1. rock-salt SiC [Fm-3m]: r²SCAN DOS within ~0.2 eV of EF 0.128 states/eV per atom
2. Ru7Ir3 [P3m1]: r²SCAN DOS within ~0.2 eV of EF 0.769 states/eV per atom